Calculated properties

Q: What does r2SCAN meta-GGA give for Ba2Ge [Pnma]?
A: The single-axis rms displacement u_rms (Ba, 298 K) is 0.147 Å and the single-axis rms displacement u_rms (Ge, 298 K) is 0.139 Å.

Task: estimate the r2SCAN meta-GGA result for Nd2O2(O2) [C2/m].
Answer: single-axis rms displacement u_rms (Nd, 298 K) 0.065 Å and single-axis rms displacement u_rms (O, 298 K) 0.081 Å

Task: estimate the r2SCAN meta-GGA result for InAl(BO3)2 [R-3].
Answer: single-axis rms displacement u_rms (In, 298 K) 0.059 Å, single-axis rms displacement u_rms (Al, 298 K) 0.058 Å, single-axis rms displacement u_rms (B, 298 K) 0.062 Å and single-axis rms displacement u_rms (O, 298 K) 0.067 Å

Task: estimate the r2SCAN meta-GGA result for GGG garnet.
Answer: single-axis rms displacement u_rms (Gd, 298 K) 0.063 Å, single-axis rms displacement u_rms (Ga, 298 K) 0.062 Å and single-axis rms displacement u_rms (O, 298 K) 0.071 Å

Q: What does r2SCAN+U give for NiCr2GeO6 [R3]?
A: The single-axis rms displacement u_rms (Ni, 298 K) is 0.060 Å, the single-axis rms displacement u_rms (Cr, 298 K) is 0.052 Å, the single-axis rms displacement u_rms (Ge, 298 K) is 0.052 Å and the single-axis rms displacement u_rms (O, 298 K) is 0.063 Å.

Task: estimate the r2SCAN meta-GGA result for Hf5Ge3 [P63/mcm].
Answer: single-axis rms displacement u_rms (Hf, 298 K) 0.064 Å and single-axis rms displacement u_rms (Ge, 298 K) 0.067 Å

Task: estimate the r2SCAN meta-GGA result for MgTaN2 [I41/amd].
Answer: single-axis rms displacement u_rms (Mg, 298 K) 0.062 Å, single-axis rms displacement u_rms (Ta, 298 K) 0.055 Å and single-axis rms displacement u_rms (N, 298 K) 0.059 Å

Q: What does r2SCAN+rVV10 give for BaYTe2F [P4/mmm]?
A: The single-axis rms displacement u_rms (Ba, 298 K) is 0.143 Å, the single-axis rms displacement u_rms (Y, 298 K) is 0.088 Å, the single-axis rms displacement u_rms (Te, 298 K) is 0.121 Å and the single-axis rms displacement u_rms (F, 298 K) is 0.143 Å.

Task: estimate the r2SCAN+rVV10 result for BiSbTe3 [R3m].
Answer: single-axis rms displacement u_rms (Bi, 298 K) 0.127 Å, single-axis rms displacement u_rms (Sb, 298 K) 0.129 Å and single-axis rms displacement u_rms (Te, 298 K) 0.114 Å

Task: estimate the r2SCAN meta-GGA result for VRhAs [Pnma].
Answer: single-axis rms displacement u_rms (V, 298 K) 0.072 Å, single-axis rms displacement u_rms (Rh, 298 K) 0.063 Å and single-axis rms displacement u_rms (As, 298 K) 0.063 Å

Task: estimate the r2SCAN meta-GGA result for Ca3Ga3NbSi2O14 (calcium niobium gallium silicate) [P321].
Answer: single-axis rms displacement u_rms (Ca, 298 K) 0.124 Å, single-axis rms displacement u_rms (Ga, 298 K) 0.080 Å, single-axis rms displacement u_rms (Nb, 298 K) 0.074 Å, single-axis rms displacement u_rms (Si, 298 K) 0.080 Å and single-axis rms displacement u_rms (O, 298 K) 0.105 Å

Task: estimate the r2SCAN+U result for BaCr2O4 [Pmmn].
Answer: single-axis rms displacement u_rms (Ba, 298 K) 0.087 Å, single-axis rms displacement u_rms (Cr, 298 K) 0.061 Å and single-axis rms displacement u_rms (O, 298 K) 0.073 Å

Q: What does r2SCAN meta-GGA give for monoclinic Pt3Si?
A: The single-axis rms displacement u_rms (Pt, 298 K) is 0.073 Å and the single-axis rms displacement u_rms (Si, 298 K) is 0.082 Å.

Q: What does r2SCAN+rVV10 give for Cs2SnSe3 [C2/m]?
A: The single-axis rms displacement u_rms (Cs, 298 K) is 0.195 Å, the single-axis rms displacement u_rms (Sn, 298 K) is 0.151 Å and the single-axis rms displacement u_rms (Se, 298 K) is 0.189 Å.

Task: estimate the r2SCAN meta-GGA result for ZnBeSe2 [P3m1].
Answer: single-axis rms displacement u_rms (Zn, 298 K) 0.102 Å, single-axis rms displacement u_rms (Be, 298 K) 0.101 Å and single-axis rms displacement u_rms (Se, 298 K) 0.086 Å

Task: estimate the r2SCAN+rVV10 result for tetragonal barium tin tetrafluoride.
Answer: single-axis rms displacement u_rms (Ba, 298 K) 0.110 Å, single-axis rms displacement u_rms (Sn, 298 K) 0.103 Å and single-axis rms displacement u_rms (F, 298 K) 0.149 Å

Q: What does r2SCAN meta-GGA give for LiCaSb [Pnma]?
A: The single-axis rms displacement u_rms (Li, 298 K) is 0.132 Å, the single-axis rms displacement u_rms (Ca, 298 K) is 0.108 Å and the single-axis rms displacement u_rms (Sb, 298 K) is 0.095 Å.

Q: What does r2SCAN meta-GGA give for La6NiGe2S14 [P3]?
A: The single-axis rms displacement u_rms (La, 298 K) is 0.089 Å, the single-axis rms displacement u_rms (Ni, 298 K) is 0.106 Å, the single-axis rms displacement u_rms (Ge, 298 K) is 0.086 Å and the single-axis rms displacement u_rms (S, 298 K) is 0.096 Å.

Task: estimate the r2SCAN meta-GGA result for Mg2SeS [P-4m2].
Answer: single-axis rms displacement u_rms (Mg, 298 K) 0.117 Å, single-axis rms displacement u_rms (Se, 298 K) 0.111 Å and single-axis rms displacement u_rms (S, 298 K) 0.109 Å

Q: What does r2SCAN meta-GGA give for zircon-type lanthanum orthovanadate?
A: The single-axis rms displacement u_rms (La, 298 K) is 0.079 Å, the single-axis rms displacement u_rms (V, 298 K) is 0.078 Å and the single-axis rms displacement u_rms (O, 298 K) is 0.107 Å.

Task: estimate the r2SCAN meta-GGA result for NaVS2 [R3m].
Answer: single-axis rms displacement u_rms (Na, 298 K) 0.123 Å, single-axis rms displacement u_rms (V, 298 K) 0.091 Å and single-axis rms displacement u_rms (S, 298 K) 0.088 Å

Task: estimate the r2SCAN meta-GGA result for Ba4MnGa2S6F4 [Cmce].
Answer: single-axis rms displacement u_rms (Ba, 298 K) 0.098 Å, single-axis rms displacement u_rms (Mn, 298 K) 0.116 Å, single-axis rms displacement u_rms (Ga, 298 K) 0.094 Å, single-axis rms displacement u_rms (S, 298 K) 0.106 Å and single-axis rms displacement u_rms (F, 298 K) 0.113 Å

Task: estimate the r2SCAN meta-GGA result for KIn(TeO3)2 [Pnma].
Answer: single-axis rms displacement u_rms (K, 298 K) 0.125 Å, single-axis rms displacement u_rms (In, 298 K) 0.085 Å, single-axis rms displacement u_rms (Te, 298 K) 0.093 Å and single-axis rms displacement u_rms (O, 298 K) 0.122 Å

Task: estimate the r2SCAN+rVV10 result for LaYIn2Se4 [P2/m].
Answer: single-axis rms displacement u_rms (La, 298 K) 0.103 Å, single-axis rms displacement u_rms (Y, 298 K) 0.098 Å, single-axis rms displacement u_rms (In, 298 K) 0.182 Å and single-axis rms displacement u_rms (Se, 298 K) 0.108 Å

Task: estimate the r2SCAN meta-GGA result for LaIrF7 [P21/c].
Answer: single-axis rms displacement u_rms (La, 298 K) 0.085 Å, single-axis rms displacement u_rms (Ir, 298 K) 0.083 Å and single-axis rms displacement u_rms (F, 298 K) 0.137 Å

Q: What does r2SCAN+rVV10 give for BaMgTe2 [Pnma]?
A: The single-axis rms displacement u_rms (Ba, 298 K) is 0.120 Å, the single-axis rms displacement u_rms (Mg, 298 K) is 0.160 Å and the single-axis rms displacement u_rms (Te, 298 K) is 0.115 Å.

Task: estimate the r2SCAN meta-GGA result for FeB-type lanthanum monosilicide.
Answer: single-axis rms displacement u_rms (La, 298 K) 0.082 Å and single-axis rms displacement u_rms (Si, 298 K) 0.088 Å

Q: What does r2SCAN meta-GGA give for Zr3SnO8 [P-43m]?
A: The single-axis rms displacement u_rms (Zr, 298 K) is 0.061 Å, the single-axis rms displacement u_rms (Sn, 298 K) is 0.067 Å and the single-axis rms displacement u_rms (O, 298 K) is 0.080 Å.

Q: What does r2SCAN meta-GGA give for CaAl2S4 (calcium thioaluminate) [Cccm]?
A: The single-axis rms displacement u_rms (Ca, 298 K) is 0.121 Å, the single-axis rms displacement u_rms (Al, 298 K) is 0.095 Å and the single-axis rms displacement u_rms (S, 298 K) is 0.100 Å.

Task: estimate the r2SCAN+rVV10 result for Pd2GeO6 [C2/m].
Answer: single-axis rms displacement u_rms (Pd, 298 K) 0.066 Å, single-axis rms displacement u_rms (Ge, 298 K) 0.073 Å and single-axis rms displacement u_rms (O, 298 K) 0.078 Å

Q: What does r2SCAN meta-GGA give for MoCr2Si6 [C222]?
A: The single-axis rms displacement u_rms (Mo, 298 K) is 0.044 Å, the single-axis rms displacement u_rms (Cr, 298 K) is 0.050 Å and the single-axis rms displacement u_rms (Si, 298 K) is 0.061 Å.

Task: estimate the r2SCAN meta-GGA result for Ta5Ge3 [I4/mcm].
Answer: single-axis rms displacement u_rms (Ta, 298 K) 0.059 Å and single-axis rms displacement u_rms (Ge, 298 K) 0.066 Å